DFT results

RPBE//rev-vdW-DF2 predicts that surface SiH<sub>3</sub>CH<sub>3</sub> splitting into CH<sub>3</sub> and SiH<sub>3</sub>, all adsorbed, on Ni/Si-terminated NiSi(111) precovered with 6.9 Cl per nm² (1.16 nm² of surface per periodic cell) (remark: not checked against measurements; the layer rearranges into a higher form than its reference, and a lower one may exist) has a ΔE<sub>rxn</sub> (species adsorbed separately) of 0.23 eV.
DFT-HSE06 predicts that Ga replacing Al next to Mg replacing Al in alpha-aluminum(III) oxide (charge +1, spin 1, about C1 symmetry, nucleus: O with 3 Al at 1.88 to 2.06 Å and 1 Mg at 2.34 Å, with the most spin) has a smallest-magnitude principal value of the ¹⁷O hyperfine tensor of 32.3 MHz, an oxygen-17 hyperfine interaction tensor eigenvalue with the middle absolute value of 32.4 MHz, a ¹⁷O HFC principal value A<sub>ii</sub> (greatest in magnitude) of -139 MHz and an A<sub>iso</sub>^core(¹⁷O) of 47.9 MHz.
HSE06 (partly with r2SCAN force constants) + T-matrix gives Er on Ga's site in wurtzite GaN (space group P63mc) (neutral) (remark: not checked against measurements; from a small supercell, whose images affect the defect strongly) a lowest resonance frequency in phonon scattering from the phase shifts, including broad resonances of 2.7 THz.
DFT-r2SCAN gives a Zn atom (bonded to 4 O; 3.55 Å from the defect) at an O vacancy holding one H (charge -1; as H on metal; the missing O was bonded to 2 In and 2 Zn; nearest metals Zn at 1.5 Å, In at 1.7 Å, Zn at 2.1 Å, In at 2.5 Å and In at 3.5 Å) in amorphous In-Ga-Zn-O (In:Ga:Zn = 2:1:3) (remark: not checked against measurements; a learned potential made the glass; it may ionize in a larger cell; metals trap two of the electrons, and in HSE06 such forms are almost never as stable as charge +1; without the cell's charged background, about 0.2 eV higher per unit of positive charge; with the core hole its sign may differ) a ΔE<sub>B</sub>(Zn 1s, initial state) with respect to the pristine-film Zn average of -0.39 eV and an initial-state chemical shift of the Zn 1s XPS binding energy from the same atom's defect-free value of -0.05 eV.
RPBE on r2SCAN geometries predicts that Cu replacing Si in trimolybdenum silicide (space group #223) (chemical potentials bounded by the elemental phases or spontaneous vacancy formation, competing compounds not considered) (remark: not checked against measurements) has a heat of solution of bulk copper at the Mo-rich limit of 0.20 eV and a heat of solution of bulk copper at the Si-rich limit of 1.43 eV.
RPBE//r2SCAN+rVV10 gives the reaction O-In(acac)2* + H2O → O-In(OH)(acac)* + Hacac (co-reactant's ligand exchange; following O-H* + In(acac)3 → O-In(acac)2* + Hacac; the grafted In is bonded to two O of the surface) on OH-covered a-InGaZnO<sub>4</sub> with 6.9 OH nm⁻² (cell cross-section 1.16 nm² parallel to the surface) (remark: r2SCAN+rVV10 missed its lab check on barriers; a higher saddle may lie on the way; one patch of a glass that a learned potential made; the path ends above the lowest product, and the step's own rise may be far lower) an effective energy barrier including the desorption step (largest climb from any state to any later state) of 1.26 eV.
optB88-vdW//rev-vdW-DF2 predicts that the reaction Ti(CH3)2Cp2(g) + 11 AlH3(N(CH3)3)(g) → Al3Ti(s) + AlCp(g) + 7 AlH2(CH3)(g) + 11 N(CH3)3(g) + 9/2 H2(g) (remark: this method missed its lab check, putting depositions too far uphill) has an electronic contribution to the reaction energy of 6.04 eV, a Gibbs reaction energy at 200 °C, all gases at 1 bar each of -2.92 eV, a Gibbs reaction energy at 300 °C, all gases at 1 bar each of -4.72 eV and a Gibbs reaction energy at 400 °C, all gases at 1 bar each of -6.50 eV.
DFT-HSE06 predicts that P on Si's site with added H near the interface of HfO2/SiO2 on Si(001) (7.2 Å deep in Si, interface 1, top SiO<sub>2</sub>/Si(001) interface) (remark: one site in one model; not checked against measurements) has an energy released on binding a free H atom, with the defect in charge state +1 both before and after of 0.68 eV.
PBE0-D3(BJ)//ωB97X-D3(BJ) gives the gas-phase ion-pair formation e⁻ + BMe2Ph → BMe2⁺ + Ph⁻ + e⁻ (remark: not checked against measurements) a minimum energy thermochemically required for the reaction at 0 K of 9.98 eV.
HSE06 on r2SCAN+rVV10 geometries gives NaCl-type ZnO with 4.17% Li and 4.17% Al substitution on the cation sublattice (unstressed, disorder represented by a single Zn<sub>44</sub>Li<sub>2</sub>Al<sub>2</sub>O<sub>48</sub> quasirandom cell) (remark: not checked against measurements) a valence-band maximum relative to that of the wurtzite phase, aligned at the anions of -0.03 eV and a CBM offset from the wurtzite phase with alignment at the anions of 0.29 eV.
HSE06 ΔSCF on r2SCAN geometries predicts that Be replacing Si next to Ga replacing Si in 4H-carborundum (4H polytype, charge -1, on the Si site with 4 C at 1.89 to 1.90 Å, atom: C with 2 Si at 1.83 Å, 1 Be at 1.84 Å and 1 Ga at 2.06 Å, 1.8 Å from the defect) (remark: such values missed their lab check; the ground state's spin is unsure; less sure, as charge may have moved towards the hole) has a C 1s binding energy shift with respect to the corresponding site in the pristine bulk of -1.08 eV and a C 1s BE shift referenced to the mean over C sites in the pristine host of -1.06 eV.
DD-PBE0 on HSE06 geometries predicts that O on P's site next to S on P's site in zinc-blende InP (space group F-43m) (charge +1, spin 1/2, about Cs symmetry, nucleus: In with 1 O at 2.31 Å, 2 P at 2.58 Å and 1 S at 2.72 Å, with the most spin) (remark: this charge is never the stable one) has a Voronoi spin population of the atom of 0.141 electrons.